Relaxed structures from a DFT study of the reaction O-H* + SiMe(OMe)3 + H2O → O-SiMe(OMe)2* + MeOH + H2O (first ligand exchange) on α-cristobalite SiO2(101) with 4.9 single silanols per nm²

They can include metastable forms, forms that only their symmetry keeps from distorting, and reference structures, such as a clean host or a free molecule. Many lattices were held, and may come from another functional. Learned potentials proposed many of the starting structures, and made any amorphous part.

A slab (4 C, 30 H, 68 O and 33 Si atoms), relaxed in r2SCAN+rVV10 with the first 40 atoms held:
135
Lattice="12.8567 0 0 -2.0524 12.6918 0 0 0 27.5" pbc="T T F"
H 7.08 2.814 6
H 3.353 5.987 6
H -0.375 9.16 6
H 8.755 12.333 6
H 1.73 0.184 6.474
H 10.859 3.357 6.474
H 7.132 6.53 6.474
H 3.405 9.703 6.474
O 5.86 1.102 7.332
O 2.133 4.275 7.332
O 11.262 7.448 7.332
O 7.535 10.621 7.332
Si 6.589 2.542 7.355
Si 2.862 5.715 7.355
Si -0.866 8.888 7.355
Si 8.264 12.061 7.355
Si 2.254 0.294 7.843
O 9.266 0.518 7.774
Si 11.383 3.467 7.843
O 5.539 3.691 7.774
Si 7.656 6.64 7.843
O 1.812 6.864 7.774
Si 3.929 9.813 7.843
O 10.942 10.037 7.774
O 0 2.816 7.898
O 9.129 5.989 7.898
O 5.402 9.162 7.898
O 1.675 12.335 7.898
Si 5.232 0.017 8.345
O 2.383 1.84 8.29
Si 1.505 3.19 8.345
O 11.512 5.013 8.29
Si 10.634 6.363 8.345
O 7.785 8.186 8.29
Si 6.907 9.536 8.345
O 4.058 11.358 8.29
O 7.806 2.577 8.414
O 4.078 5.75 8.414
O 0.351 8.923 8.414
O 9.48 12.096 8.414
Si 9.11 1.723 8.846
O 10.409 2.68 8.864
Si 5.379 4.892 8.851
O 6.679 5.85 8.866
Si 1.65 8.066 8.855
O 2.954 9.019 8.868
Si 10.775 11.238 8.851
O -0.772 12.187 8.868
O 5.265 0.613 9.849
O 1.537 3.832 9.821
O 10.668 7.007 9.822
O 6.901 10.164 9.833
O 8.942 1.148 10.34
O 5.193 4.3 10.343
O 10.53 10.673 10.345
O 1.444 7.502 10.358
O 0.116 2.112 11.212
O 9.179 5.349 11.211
Si 4.621 0.38 11.309
Si 0.875 3.544 11.258
Si 9.985 6.753 11.255
O 5.45 8.547 11.313
Si 6.25 9.962 11.296
O 1.741 11.672 11.305
O 3.6 1.6 11.614
O -0.168 4.73 11.599
O 8.977 7.964 11.594
O 5.261 11.182 11.643
Si 9.422 1.381 11.867
Si 5.676 4.522 11.873
Si 1.908 7.67 11.9
Si 11.044 10.838 11.87
O -0.348 10.179 12.009
O 10.887 0.751 12.128
O 7.145 3.91 12.131
O 3.384 7.058 12.123
O 9.562 2.953 12.23
O 5.787 6.093 12.226
O 2.007 9.223 12.347
O -1.655 12.394 12.288
Si 12.438 1.096 12.365
O 2.03 3.556 12.386
Si 8.69 4.304 12.356
O 11.14 6.732 12.39
Si 4.926 7.449 12.382
O 7.436 9.952 12.395
Si 1.164 10.603 12.374
O 5.74 0.364 12.472
Si -0.403 5.855 12.741
O 8.353 0.656 12.809
Si 3.374 2.726 12.759
O 4.622 3.757 12.832
O 0.87 6.85 12.835
Si 8.739 9.073 12.754
Si 5.08 12.286 12.841
O 10.018 10.061 12.85
O -0.187 1.809 13.82
O 8.911 4.994 13.822
O 5.067 8.023 13.904
O 1.29 11.187 13.893
H 1.438 12.13 14.047
H 9.825 4.974 14.146
H 0.713 1.751 14.171
O 3.109 1.997 14.181
O -0.753 5.121 14.156
H 5.954 8.289 14.188
O 8.397 8.331 14.162
H -0.437 4.213 14.258
H 8.69 7.416 14.258
O 5.12 11.64 14.294
H 4.421 11.057 14.691
H 3.762 9.125 14.823
H 2.58 10.138 14.847
H 3.702 2.286 14.923
H 9.17 2.098 15.151
O 3.407 9.897 15.295
H 6.071 4.373 15.357
O 7.168 1.896 15.499
H 4.344 4.787 15.488
H 8.651 0.449 15.574
C 8.508 1.51 15.79
O 4.8 2.856 16.018
C 5.165 4.241 15.955
O 5.117 0.29 16.138
H 3.087 0.089 16.514
Si 5.885 1.687 16.464
H 8.76 1.715 16.837
H 2.055 11.363 16.874
C 1.998 12.451 16.918
H 5.326 4.635 16.963
H 4.114 0.072 17.966
C 6.322 1.861 18.255
H 6.917 2.763 18.423
H 6.908 1.008 18.608
H 5.429 1.936 18.879

A slab (4 C, 30 H, 68 O and 33 Si atoms), relaxed in r2SCAN+rVV10 with the first 40 atoms held:
135
Lattice="12.8567 0 0 -2.0524 12.6918 0 0 0 27.5" pbc="T T F"
H 7.08 2.814 6
H 3.353 5.987 6
H -0.375 9.16 6
H 8.755 12.333 6
H 1.73 0.184 6.474
H 10.859 3.357 6.474
H 7.132 6.53 6.474
H 3.405 9.703 6.474
O 5.86 1.102 7.332
O 2.133 4.275 7.332
O 11.262 7.448 7.332
O 7.535 10.621 7.332
Si 6.589 2.542 7.355
Si 2.862 5.715 7.355
Si -0.866 8.888 7.355
Si 8.264 12.061 7.355
Si 2.254 0.294 7.843
O 9.266 0.518 7.774
Si 11.383 3.467 7.843
O 5.539 3.691 7.774
Si 7.656 6.64 7.843
O 1.812 6.864 7.774
Si 3.929 9.813 7.843
O 10.942 10.037 7.774
O 0 2.816 7.898
O 9.129 5.989 7.898
O 5.402 9.162 7.898
O 1.675 12.335 7.898
Si 5.232 0.017 8.345
O 2.383 1.84 8.29
Si 1.505 3.19 8.345
O 11.512 5.013 8.29
Si 10.634 6.363 8.345
O 7.785 8.186 8.29
Si 6.907 9.536 8.345
O 4.058 11.358 8.29
O 7.806 2.577 8.414
O 4.078 5.75 8.414
O 0.351 8.923 8.414
O 9.48 12.096 8.414
Si 5.38 4.891 8.843
Si 10.776 11.237 8.85
Si 9.108 1.72 8.852
O 10.409 2.678 8.866
O 6.678 5.852 8.866
Si 1.652 8.064 8.855
O 2.953 9.022 8.866
O -0.774 12.189 8.869
O 5.229 0.657 9.821
O 1.546 3.814 9.836
O 10.685 7.02 9.815
O 6.885 10.193 9.83
O 5.205 4.27 10.32
O 1.483 7.463 10.346
O 10.529 10.655 10.336
O 8.942 1.149 10.357
O 9.236 5.338 11.196
Si 4.605 0.451 11.294
O 0.137 2.13 11.267
Si 0.905 3.557 11.291
Si 10.019 6.754 11.252
O 5.478 8.562 11.303
Si 6.275 9.972 11.309
O 1.781 11.724 11.345
O 3.599 1.667 11.629
O -0.13 4.757 11.622
O 8.989 7.946 11.595
O 5.276 11.161 11.748
Si 5.717 4.519 11.832
Si 11.085 10.821 11.847
Si 9.457 1.374 11.878
Si 1.966 7.688 11.88
O -0.305 10.169 11.96
O 10.916 0.734 12.121
O 7.187 3.898 12.087
O 5.86 6.098 12.127
O 3.438 7.068 12.138
O 9.594 2.944 12.241
O 2.075 9.257 12.225
O 5.822 0.533 12.348
Si 8.727 4.3 12.336
O -1.629 12.376 12.256
Si 12.47 1.074 12.385
O 2.043 3.589 12.441
O 11.176 6.759 12.384
Si 4.991 7.434 12.356
O 7.483 9.965 12.385
Si 1.201 10.615 12.375
Si -0.355 5.9 12.747
Si 8.776 9.069 12.743
Si 3.405 2.78 12.797
O 4.662 3.806 12.818
O 0.915 6.897 12.83
O 10.069 10.036 12.842
Si 5.054 12.364 12.811
O 8.405 0.64 12.857
O 8.922 5.003 13.8
O -0.169 1.718 13.867
O 5.225 7.954 13.886
O 1.303 11.225 13.861
H 0.718 1.622 14.24
H 9.821 4.951 14.158
O -0.715 5.213 14.182
H 6.139 8.121 14.161
O 8.419 8.335 14.156
O 3.179 2.125 14.255
H 8.716 7.421 14.255
H -0.68 8.589 14.274
O 4.761 11.808 14.301
H -0.283 4.378 14.393
H 7.051 2.634 14.462
H 0.899 10.683 14.598
H 3.944 1.694 14.686
H 3.098 9.77 14.708
H 3.753 8.411 14.9
H 5.623 3.38 15.21
O 2.995 8.942 15.195
H 7.293 12.059 15.189
C 6.38 2.605 15.325
O 5.701 1.341 15.399
C -0.668 8.784 15.352
H 1.275 9.052 15.648
H 11.288 9.342 15.611
O 0.455 9.581 15.73
Si 4.449 12.625 15.705
H -0.669 7.83 15.888
H 6.958 2.781 16.234
C 7.106 12.353 16.226
O 7.932 0.369 16.349
H 2.391 11.499 16.428
H 9.962 0.322 16.554
C 3.401 11.627 16.827
H 7.106 11.457 16.857
H 3.811 10.631 17.006
H 3.319 12.148 17.784

A slab (4 C, 30 H, 68 O and 33 Si atoms), relaxed in r2SCAN+rVV10 with the first 40 atoms held:
135
Lattice="12.8567 0 0 -2.0524 12.6918 0 0 0 27.5" pbc="T T F"
H 7.08 2.814 6
H 3.353 5.987 6
H -0.375 9.16 6
H 8.755 12.333 6
H 1.73 0.184 6.474
H 10.859 3.357 6.474
H 7.132 6.53 6.474
H 3.405 9.703 6.474
O 5.86 1.102 7.332
O 2.133 4.275 7.332
O 11.262 7.448 7.332
O 7.535 10.621 7.332
Si 6.589 2.542 7.355
Si 2.862 5.715 7.355
Si -0.866 8.888 7.355
Si 8.264 12.061 7.355
Si 2.254 0.295 7.843
O 9.267 0.518 7.773
Si 11.383 3.467 7.843
O 5.539 3.691 7.773
Si 7.656 6.64 7.843
O 1.812 6.864 7.773
Si 3.929 9.813 7.843
O 10.941 10.037 7.773
O 0 2.816 7.898
O 9.129 5.989 7.898
O 5.402 9.162 7.898
O 1.675 12.335 7.898
Si 5.232 0.017 8.345
O 2.383 1.84 8.29
Si 1.505 3.19 8.345
O 11.512 5.013 8.29
Si 10.634 6.363 8.345
O 7.785 8.186 8.29
Si 6.907 9.536 8.345
O 4.058 11.358 8.29
O 7.806 2.577 8.414
O 4.078 5.75 8.414
O 0.351 8.923 8.414
O 9.481 12.096 8.414
Si 9.11 1.722 8.849
O 10.408 2.681 8.863
Si 5.379 4.892 8.851
O 6.679 5.851 8.864
Si 1.65 8.064 8.85
O 2.954 9.019 8.868
Si 10.776 11.238 8.852
O -0.773 12.188 8.867
O 5.234 0.632 9.842
O 1.538 3.844 9.816
O 10.671 7.02 9.816
O 6.906 10.164 9.831
O 8.956 1.15 10.35
O 5.205 4.312 10.35
O 1.458 7.457 10.337
O 10.528 10.667 10.342
O 0.13 2.148 11.235
O 9.166 5.39 11.209
Si 9.985 6.787 11.25
Si 4.597 0.427 11.314
Si 0.879 3.585 11.259
O 5.436 8.589 11.341
Si 6.259 9.988 11.296
O 1.722 11.723 11.328
O 3.609 1.665 11.644
O -0.167 4.775 11.585
O 8.981 8.003 11.581
O 5.287 11.231 11.62
Si 9.448 1.413 11.871
Si 5.686 4.55 11.877
Si 1.926 7.675 11.87
Si 11.061 10.848 11.86
O -0.333 10.19 11.989
O 3.396 7.055 12.133
O 10.908 0.787 12.154
O 9.577 2.99 12.202
O 7.154 3.933 12.152
O 5.811 6.127 12.214
O 2.058 9.243 12.219
O -1.644 12.408 12.255
O 5.773 0.448 12.425
Si 12.469 1.114 12.38
O 2.035 3.638 12.386
Si 8.702 4.335 12.353
O 11.137 6.767 12.387
Si 4.929 7.467 12.392
O 7.445 9.991 12.394
Si 1.183 10.6 12.368
Si -0.398 5.898 12.73
Si 8.747 9.105 12.747
O 8.373 0.703 12.835
Si 3.361 2.795 12.784
O 0.872 6.898 12.825
Si 5.089 12.348 12.788
O 4.636 3.8 12.852
O 10.033 10.082 12.853
O -0.122 1.794 13.84
O 8.941 5.01 13.822
O 5.09 8.036 13.923
O 1.311 11.142 13.883
H 9.858 4.982 14.136
O -0.748 5.167 14.147
O 8.38 8.353 14.147
H 0.796 1.759 14.154
O 3.007 2.158 14.225
H 6.003 8.216 14.195
H -0.377 4.286 14.285
H 8.717 7.456 14.264
O 5.043 11.7 14.259
H 1.948 10.632 14.424
H 4.334 11.063 14.492
H 3.704 1.696 14.746
H 6.051 2.519 14.667
H 3.845 9.078 14.971
O 3.3 9.854 15.195
H 7.028 1.234 15.411
C 6.181 1.906 15.56
O 4.975 1.146 15.755
H 0.716 11.878 16.038
H 3.491 10.165 16.099
H 6.368 2.555 16.421
H 5.671 11.864 16.677
C 0.924 12.341 17.006
Si 4.708 0.245 17.112
H 2.287 0.493 17.119
O 3.683 11.663 17.241
C 5.071 11.804 17.588
H 4.253 2.99 17.73
H 0.706 11.621 17.798
H 7.281 0.002 18.201
H 5.365 10.924 18.163
O 5.037 1.173 18.419
C 4.363 2.404 18.651
H 3.368 2.225 19.072
H 4.947 2.983 19.368

A slab (4 C, 30 H, 68 O and 33 Si atoms), relaxed in r2SCAN+rVV10 with the first 40 atoms held:
135
Lattice="12.8567 0 0 -2.0524 12.6918 0 0 0 27.5" pbc="T T F"
H 7.08 2.814 6
H 3.353 5.987 6
H -0.375 9.16 6
H 8.755 12.333 6
H 1.73 0.184 6.474
H 10.859 3.357 6.474
H 7.132 6.53 6.474
H 3.405 9.703 6.474
O 5.86 1.102 7.332
O 2.133 4.275 7.332
O 11.262 7.448 7.332
O 7.535 10.621 7.332
Si 6.589 2.542 7.355
Si 2.862 5.715 7.355
Si -0.866 8.888 7.355
Si 8.264 12.061 7.355
Si 2.254 0.295 7.843
O 9.267 0.518 7.773
Si 11.383 3.467 7.843
O 5.539 3.691 7.773
Si 7.656 6.64 7.843
O 1.812 6.864 7.773
Si 3.929 9.813 7.843
O 10.941 10.037 7.773
O 0 2.816 7.898
O 9.129 5.989 7.898
O 5.402 9.162 7.898
O 1.675 12.335 7.898
Si 5.232 0.017 8.345
O 2.383 1.84 8.29
Si 1.505 3.19 8.345
O 11.512 5.013 8.29
Si 10.634 6.363 8.345
O 7.785 8.186 8.29
Si 6.907 9.536 8.345
O 4.058 11.358 8.29
O 7.806 2.577 8.414
O 4.078 5.75 8.414
O 0.351 8.923 8.414
O 9.481 12.096 8.414
Si 10.772 11.236 8.848
Si 9.109 1.721 8.852
O 10.409 2.678 8.864
Si 5.378 4.893 8.855
O 6.682 5.848 8.865
Si 1.65 8.065 8.858
O 2.955 9.02 8.866
O -0.774 12.184 8.869
O 5.246 0.635 9.84
O 1.539 3.821 9.829
O 10.679 7.012 9.818
O 6.933 10.172 9.827
O 10.487 10.65 10.324
O 8.944 1.153 10.357
O 5.192 4.332 10.359
O 1.459 7.498 10.36
O 0.15 2.099 11.242
O 9.23 5.306 11.183
Si 10.005 6.727 11.247
O 5.483 8.495 11.233
Si 4.608 0.381 11.301
Si 0.895 3.539 11.276
Si 6.281 9.904 11.272
O 1.783 11.652 11.292
O -0.154 4.72 11.62
O 8.965 7.911 11.591
O 5.269 11.11 11.634
O 3.605 1.591 11.67
Si 11.047 10.795 11.833
Si 9.442 1.364 11.886
Si 5.679 4.532 11.893
Si 1.923 7.691 11.903
O -0.345 10.129 11.891
O 10.909 0.748 12.139
O 7.159 3.928 12.117
O 3.405 7.088 12.131
O 9.544 2.927 12.28
O 5.787 6.096 12.295
O 2.025 9.245 12.324
O -1.656 12.347 12.252
O 5.79 0.398 12.414
Si 12.473 1.062 12.378
O 2.052 3.578 12.404
Si 8.706 4.302 12.351
O 11.158 6.729 12.381
Si 4.945 7.472 12.378
O 7.444 9.906 12.397
Si 1.133 10.6 12.355
Si -0.38 5.862 12.748
Si 8.754 9.025 12.748
O 8.384 0.584 12.828
Si 3.377 2.734 12.804
O 4.651 3.734 12.849
O 0.889 6.859 12.832
O 10.034 10.011 12.831
Si 5.084 12.26 12.755
O -0.129 1.726 13.846
O 8.931 5.042 13.792
O 5.147 8.192 13.834
O 1.011 11.243 13.813
H 9.833 4.984 14.143
H 0.79 1.709 14.157
O 3.028 2.093 14.247
O -0.746 5.158 14.173
H 8.667 7.343 14.216
H 6.051 8.171 14.18
O 8.426 8.279 14.16
O 4.884 11.584 14.23
H -0.358 4.293 14.348
H 4.858 10.619 14.257
H 1.657 11.836 14.257
H 11.466 8.313 14.459
H 3.641 1.47 14.684
H 3.438 12.499 15.142
H 2.672 9.457 15.182
H -1.165 11.528 15.162
O 4.585 0.066 15.385
C -1.263 8.404 15.54
O 0.006 8.994 15.785
H 10.773 9.02 15.927
H 1.625 0.219 15.997
H 11.54 7.407 15.99
C -1.118 12.067 16.113
H 2.259 12.113 16.077
C 2.844 9.627 16.249
H 3.824 10.083 16.408
H 10.749 12.454 16.364
H 2.825 8.66 16.763
O 1.854 10.517 16.78
Si 0.32 9.958 17.061
O -0.688 11.225 17.178
H 0.993 8.281 18.732
C 0.228 9.06 18.668
H -0.747 8.579 18.787
H 0.367 9.745 19.508

A slab (4 C, 30 H, 68 O and 33 Si atoms), relaxed in r2SCAN+rVV10 with the first 40 atoms held:
135
Lattice="12.8567 0 0 -2.0524 12.6918 0 0 0 27.5" pbc="T T F"
H 7.08 2.814 6
H 3.353 5.987 6
H -0.375 9.16 6
H 8.755 12.333 6
H 1.73 0.184 6.474
H 10.859 3.357 6.474
H 7.132 6.53 6.474
H 3.405 9.703 6.474
O 5.86 1.102 7.332
O 2.133 4.275 7.332
O 11.262 7.448 7.332
O 7.535 10.621 7.332
Si 6.589 2.542 7.355
Si 2.862 5.715 7.355
Si -0.866 8.888 7.355
Si 8.264 12.061 7.355
Si 2.254 0.295 7.843
O 9.267 0.518 7.773
Si 11.383 3.467 7.843
O 5.539 3.691 7.773
Si 7.656 6.64 7.843
O 1.812 6.864 7.773
Si 3.929 9.813 7.843
O 10.941 10.037 7.773
O 0 2.816 7.898
O 9.129 5.989 7.898
O 5.402 9.162 7.898
O 1.675 12.335 7.898
Si 5.232 0.017 8.345
O 2.383 1.84 8.29
Si 1.505 3.19 8.345
O 11.512 5.013 8.29
Si 10.634 6.363 8.345
O 7.785 8.186 8.29
Si 6.907 9.536 8.345
O 4.058 11.358 8.29
O 7.806 2.577 8.414
O 4.078 5.75 8.414
O 0.351 8.923 8.414
O 9.481 12.096 8.414
Si 9.11 1.723 8.85
Si 10.776 11.238 8.844
O 10.409 2.681 8.863
Si 5.378 4.892 8.856
O 6.68 5.849 8.865
Si 1.644 8.064 8.852
O 2.956 9.011 8.869
O -0.772 12.187 8.868
O 5.265 0.629 9.844
O 1.553 3.844 9.815
O 10.684 7.017 9.817
O 6.92 10.116 9.854
O 1.379 7.488 10.336
O 10.512 10.663 10.328
O 8.965 1.155 10.355
O 5.204 4.316 10.358
O 0.178 2.1 11.201
O 9.221 5.335 11.189
Si 4.664 0.355 11.322
Si 0.915 3.541 11.257
Si 10.03 6.734 11.254
Si 6.323 9.919 11.339
O 1.887 11.602 11.298
O 5.521 8.522 11.444
O -0.148 4.703 11.616
O 9.01 7.93 11.625
O 3.62 1.537 11.686
O 5.362 11.164 11.679
O -0.267 10.163 11.845
Si -1.728 10.827 11.813
Si 9.485 1.389 11.872
Si 5.691 4.511 11.892
O 3.401 6.962 11.91
Si 1.933 7.625 11.851
O 10.951 0.761 12.122
O 7.177 3.909 12.118
O 9.6 2.959 12.242
O -1.59 12.378 12.237
Si 8.72 4.307 12.342
O 5.784 6.066 12.311
O 2.075 9.167 12.311
Si 1.225 10.547 12.345
O 5.841 0.411 12.436
Si 12.513 1.079 12.354
O 2.081 3.57 12.372
O 11.185 6.718 12.385
Si 4.869 7.401 12.425
O 7.535 9.949 12.424
Si -0.361 5.84 12.749
Si 8.856 9.078 12.746
O 8.437 0.652 12.845
Si 3.385 2.704 12.789
O 4.677 3.683 12.846
O 0.922 6.817 12.834
O 10.139 10.046 12.834
Si 5.144 12.302 12.816
O -0.084 1.761 13.815
O 8.935 5.024 13.8
O 1.13 11.194 13.812
O 4.719 7.904 13.946
H 0.839 1.737 14.119
H 9.848 4.994 14.127
O 2.995 2.1 14.239
O -0.728 5.127 14.171
H 8.663 7.406 14.226
O 8.621 8.373 14.214
H -0.381 4.236 14.305
O 4.965 11.675 14.29
H 5.353 8.489 14.402
H 1.846 11.088 14.478
H 5.57 10.98 14.6
H 3.619 1.516 14.722
H 5.826 2.343 14.709
H 7.293 9.135 15.054
O 6.435 9.527 15.338
H 6.942 1.196 15.474
C 5.996 1.727 15.593
O 4.904 0.801 15.702
H 2.542 8.872 15.684
O 2.684 10.897 15.904
H 0.065 11.974 16.189
H 6.366 9.378 16.285
C 2.331 9.624 16.447
H 6.037 2.374 16.474
H 1.27 9.593 16.709
H 2.069 0.946 16.82
Si 2.797 12.273 16.802
C 0.169 12.589 17.092
H 2.926 9.401 17.339
H 5.182 12.181 17.333
O 1.45 12.42 17.705
H -0.594 12.294 17.813
C 4.26 12.246 17.917
H 6.361 0.452 18.538
H 4.218 11.385 18.59

A slab (4 C, 30 H, 68 O and 33 Si atoms), relaxed in r2SCAN+rVV10 with the first 40 atoms held:
135
Lattice="12.8567 0 0 -2.0524 12.6918 0 0 0 27.5" pbc="T T F"
H 7.08 2.814 6
H 3.353 5.987 6
H -0.375 9.16 6
H 8.755 12.333 6
H 1.73 0.184 6.474
H 10.859 3.357 6.474
H 7.132 6.53 6.474
H 3.405 9.703 6.474
O 5.86 1.102 7.332
O 2.133 4.275 7.332
O 11.262 7.448 7.332
O 7.535 10.621 7.332
Si 6.589 2.542 7.355
Si 2.862 5.715 7.355
Si -0.866 8.888 7.355
Si 8.264 12.061 7.355
Si 2.254 0.294 7.843
O 9.266 0.518 7.774
Si 11.383 3.467 7.843
O 5.539 3.691 7.774
Si 7.656 6.64 7.843
O 1.812 6.864 7.774
Si 3.929 9.813 7.843
O 10.942 10.037 7.774
O 0 2.816 7.898
O 9.129 5.989 7.898
O 5.402 9.162 7.898
O 1.675 12.335 7.898
Si 5.232 0.017 8.345
O 2.383 1.84 8.29
Si 1.505 3.19 8.345
O 11.512 5.013 8.29
Si 10.634 6.363 8.345
O 7.785 8.186 8.29
Si 6.907 9.536 8.345
O 4.058 11.358 8.29
O 7.806 2.577 8.414
O 4.078 5.75 8.414
O 0.351 8.923 8.414
O 9.48 12.096 8.414
Si 9.104 1.721 8.849
Si 10.775 11.24 8.849
O 10.411 2.671 8.868
Si 5.381 4.894 8.851
O 6.682 5.851 8.865
Si 1.65 8.064 8.855
O 2.954 9.02 8.868
O -0.77 12.186 8.87
O 5.23 0.617 9.848
O 1.547 3.797 9.839
O 10.688 7.014 9.818
O 6.947 10.172 9.828
O 8.882 1.156 10.345
O 10.518 10.678 10.339
O 5.21 4.326 10.351
O 1.454 7.483 10.351
O 9.315 5.237 11.168
Si 10.032 6.687 11.247
O 5.491 8.48 11.206
Si 4.641 0.394 11.336
O 0.198 2.067 11.291
Si 0.938 3.508 11.304
Si 6.296 9.883 11.27
O 1.818 11.661 11.391
O -0.126 4.688 11.633
O 8.941 7.822 11.603
O 5.282 11.081 11.646
O 3.646 1.601 11.717
Si 9.453 1.318 11.85
Si 5.725 4.531 11.874
Si 1.947 7.655 11.885
O -0.326 10.142 11.937
Si 11.051 10.785 11.86
O 10.919 0.669 11.963
O 7.203 3.914 12.082
O 3.428 7.047 12.089
O 9.577 2.868 12.296
Si 8.753 4.254 12.335
O 5.845 6.098 12.266
Si 4.966 7.449 12.348
O 2.048 9.21 12.312
O 5.86 0.413 12.404
Si 12.438 1.037 12.389
O 2.1 3.585 12.421
O 11.19 6.715 12.379
O 7.459 9.856 12.397
Si 1.167 10.566 12.384
O -1.675 12.316 12.37
Si -0.354 5.837 12.747
Si 8.762 8.961 12.743
O 8.445 0.529 12.839
Si 3.43 2.756 12.849
O 4.701 3.765 12.845
O 0.914 6.841 12.835
O 10.065 9.908 12.793
Si 5.118 12.236 12.766
O 12.525 1.773 13.828
O 8.964 5.006 13.775
O 5.132 8.168 13.807
O 1.172 11.16 13.896
H 9.869 4.97 14.12
O -0.712 5.143 14.181
H 8.619 7.265 14.173
H 6.028 8.167 14.169
O 8.464 8.222 14.169
O 4.942 11.57 14.245
O 3.182 2.171 14.319
H -0.365 4.25 14.315
H 4.754 10.623 14.269
H 0.373 10.977 14.449
H 0.04 1.272 14.588
H 3.834 1.55 14.729
H -0.392 8.68 14.654
H 7.421 11.702 14.921
H 2.14 12.241 14.897
H 10.765 8.779 15.167
O 9.429 11.438 15.206
H 5.572 0.053 15.292
H 10.371 0.503 15.261
O 4.634 0.233 15.443
C -1.072 9.094 15.401
O -0.962 10.528 15.352
C 8.224 12.135 15.517
O 0.571 0.343 15.939
Si 10.789 11.51 16.078
H 1.887 1.847 16.39
H -0.78 8.728 16.39
H 7.967 12.038 16.578
H 2.48 0.233 16.794
C 1.598 0.878 16.793
H 1.216 0.991 17.811
C 10.556 11.029 17.846
H 10.139 10.021 17.926
H -1.352 11.045 18.39
H 9.869 11.712 18.355

A slab (16 H, 64 O and 32 Si atoms), relaxed in r2SCAN+rVV10 with the first 40 atoms held:
112
Lattice="12.8567 0 0 -2.0524 12.6918 0 0 0 27.5" pbc="T T F"
H 7.08 2.814 6
H 3.353 5.987 6
H -0.375 9.16 6
H 8.755 12.333 6
H 1.73 0.184 6.474
H 10.859 3.357 6.474
H 7.132 6.53 6.474
H 3.405 9.703 6.474
O 5.86 1.102 7.332
O 2.133 4.275 7.332
O 11.262 7.448 7.332
O 7.535 10.621 7.332
Si 6.589 2.542 7.355
Si 2.862 5.715 7.355
Si -0.866 8.888 7.355
Si 8.264 12.061 7.355
Si 2.254 0.294 7.843
O 9.266 0.518 7.774
Si 11.383 3.467 7.843
O 5.539 3.691 7.774
Si 7.656 6.64 7.843
O 1.812 6.864 7.774
Si 3.929 9.813 7.843
O 10.942 10.037 7.774
O 0 2.816 7.898
O 9.129 5.989 7.898
O 5.402 9.162 7.898
O 1.675 12.335 7.898
Si 5.232 0.017 8.345
O 2.383 1.84 8.29
Si 1.505 3.19 8.345
O 11.512 5.013 8.29
Si 10.634 6.363 8.345
O 7.785 8.186 8.29
Si 6.907 9.536 8.345
O 4.058 11.358 8.29
O 7.806 2.577 8.414
O 4.078 5.75 8.414
O 0.351 8.923 8.414
O 9.48 12.096 8.414
Si 9.106 1.72 8.851
O 10.41 2.674 8.866
Si 5.379 4.893 8.851
O 6.681 5.849 8.866
Si 1.65 8.066 8.856
O 2.954 9.02 8.867
Si 10.777 11.239 8.852
O -0.773 12.19 8.868
O 5.261 0.639 9.833
O 1.546 3.816 9.833
O 10.673 7.012 9.819
O 6.909 10.176 9.828
O 8.912 1.147 10.348
O 5.197 4.308 10.347
O 10.543 10.678 10.348
O 1.447 7.499 10.357
O 0.113 2.112 11.228
O 9.218 5.333 11.209
Si 4.614 0.386 11.284
Si 0.883 3.537 11.272
Si 10.003 6.749 11.258
O 5.469 8.532 11.28
Si 6.264 9.944 11.289
O 1.757 11.672 11.279
O 3.587 1.597 11.609
O -0.144 4.733 11.618
O 8.984 7.948 11.604
O 5.262 11.159 11.645
Si 9.414 1.362 11.872
Si 5.696 4.538 11.871
Si 1.932 7.676 11.895
Si 11.061 10.837 11.873
O -0.324 10.199 12.017
O 10.879 0.719 12.087
O 7.164 3.917 12.12
O 3.406 7.057 12.098
O 9.56 2.929 12.243
O 5.802 6.102 12.238
O 2.037 9.233 12.319
O -1.651 12.395 12.302
O 5.765 0.414 12.414
Si 12.42 1.084 12.361
O 2.035 3.533 12.414
Si 8.712 4.298 12.356
O 11.166 6.744 12.382
Si 4.941 7.465 12.386
O 7.451 9.949 12.386
Si 1.197 10.608 12.375
Si 3.402 2.733 12.743
Si -0.38 5.871 12.749
O 8.364 0.62 12.843
O 4.648 3.754 12.832
O 0.895 6.861 12.837
Si 8.751 9.067 12.757
O 10.035 10.052 12.844
Si 5.064 12.288 12.801
O -0.255 1.795 13.823
O 8.931 4.993 13.816
O 5.078 8.084 13.877
O 1.387 11.216 13.87
H 1.214 12.153 14.017
H 0.602 1.669 14.247
O 3.191 1.966 14.176
H 9.836 4.956 14.16
O -0.74 5.151 14.168
H 5.969 8.263 14.205
O 8.41 8.343 14.171
H -0.416 4.251 14.292
H 8.711 7.434 14.291
O 4.943 11.653 14.28
H 4.246 11.005 14.432
H 3.772 2.215 14.9
